Simulation summary

Formula, Symmetry, Theory, Result
Cu₂YSb₂O₄Se₂, "I4/mmm, no. 139", r2SCAN+rVV10, resistivity times mean free path along worst axis 445 ×10⁻¹⁶ Ω m²
In₃AuAg₂Ca₃, "P-62m, no. 189", r²SCAN, resistivity times mean free path along worst axis 19.4 ×10⁻¹⁶ Ω m²
BiSnSb₂, "R-3m, no. 166", r2SCAN+rVV10, resistivity times mean free path along worst axis 9.90 ×10⁻¹⁶ Ω m²
In₆Pd₄Sr, "I-42m, no. 121", r²SCAN, resistivity times mean free path along worst axis 20.4 ×10⁻¹⁶ Ω m²
SrPd5Te2, Immm, r²SCAN, resistivity times mean free path along worst axis 25.2 ×10⁻¹⁶ Ω m²
La3ZnGa2, P4/mmm, r²SCAN, resistivity times mean free path along worst axis 23.7 ×10⁻¹⁶ Ω m²
In₈AgSr₂, "P4/mmm, no. 123", r²SCAN, resistivity times mean free path along worst axis 17.4 ×10⁻¹⁶ Ω m²
Ta5Mo4, P-3m1, r²SCAN, resistivity times mean free path along worst axis 8.97 ×10⁻¹⁶ Ω m²
RhZr₃Sc₃Te₂, "P-62m, no. 189", r²SCAN, resistivity times mean free path along worst axis 50.8 ×10⁻¹⁶ Ω m²
AgSrSi, "I-4m2, no. 119", r²SCAN, resistivity times mean free path along worst axis 25.3 ×10⁻¹⁶ Ω m²
Ta₂ScYGe₂, "P4mm, no. 99", r²SCAN, resistivity times mean free path along worst axis 44.6 ×10⁻¹⁶ Ω m²; spin polarisation of current 21 %
InZn₅Ag₇, "Imm2, no. 44", r²SCAN, resistivity times mean free path along worst axis 14.6 ×10⁻¹⁶ Ω m²
Ga₂Ca₃Si₂, "C2/m, no. 12", r²SCAN, resistivity times mean free path along worst axis 49.2 ×10⁻¹⁶ Ω m²
Ni₂TcU, "P4/mmm, no. 123", r²SCAN, resistivity times mean free path along worst axis 11.0 ×10⁻¹⁶ Ω m²
CoTa₄B, "P4/mcc, no. 124", r²SCAN, resistivity times mean free path along worst axis 19.1 ×10⁻¹⁶ Ω m²
NiNpAsN, "P4/nmm, no. 129", r²SCAN, resistivity times mean free path along worst axis 309 ×10⁻¹⁶ Ω m²
In₂Au, "C2/m, no. 12", r²SCAN, resistivity times mean free path along worst axis 17.7 ×10⁻¹⁶ Ω m²
Rh₁₂Zr₃Sc, "P4/mmm, no. 123", r²SCAN, resistivity times mean free path along worst axis 9.83 ×10⁻¹⁶ Ω m²
Au₃FeTi₈, "P4/mmm, no. 123", r²SCAN, resistivity times mean free path along worst axis 45.8 ×10⁻¹⁶ Ω m²
Ga₃Ni₄Zr, "R-3m, no. 166", r²SCAN, resistivity times mean free path along worst axis 11.7 ×10⁻¹⁶ Ω m²
PuB₂, "P6/mmm, no. 191", r²SCAN, resistivity times mean free path along worst axis 13.9 ×10⁻¹⁶ Ω m²
SrCu4BiP2, P4/mmm, r²SCAN, resistivity times mean free path along worst axis 25.8 ×10⁻¹⁶ Ω m²
Ga₂Au₂MgY, "P-3m1, no. 164", r²SCAN, resistivity times mean free path along worst axis 13.6 ×10⁻¹⁶ Ω m²
ZnPt₃Mg₄, "I4/mmm, no. 139", r²SCAN, resistivity times mean free path along worst axis 12.7 ×10⁻¹⁶ Ω m²
Ga₂Ir₂SrB, "P4/mmm, no. 123", r²SCAN, resistivity times mean free path along worst axis 20.3 ×10⁻¹⁶ Ω m²
Zn₅Au₂Pd₂, "P-1, no. 2", r²SCAN, resistivity times mean free path along worst axis 12.3 ×10⁻¹⁶ Ω m²
Ti2VAg, P4/mmm, r²SCAN, resistivity times mean free path along worst axis 13.8 ×10⁻¹⁶ Ω m²; spin polarisation of current 26 %
InAuPt₄, "P2₁/m, no. 11", r²SCAN, resistivity times mean free path along worst axis 12.8 ×10⁻¹⁶ Ω m²
ordered Zr₁.₅Ti₀.₅Pd, "P4mm, no. 99", r²SCAN, resistivity times mean free path along worst axis 16.8 ×10⁻¹⁶ Ω m²
InHf₃C₂ MAX phase, -, r²SCAN, resistivity times mean free path along worst axis 112 ×10⁻¹⁶ Ω m²
Sn₃Ir₂RhMg₃, "P-62m, no. 189", r²SCAN, resistivity times mean free path along worst axis 16.5 ×10⁻¹⁶ Ω m²
Ni₃CoY₂, "R-3m, no. 166", r²SCAN, resistivity times mean free path along worst axis 24.7 ×10⁻¹⁶ Ω m²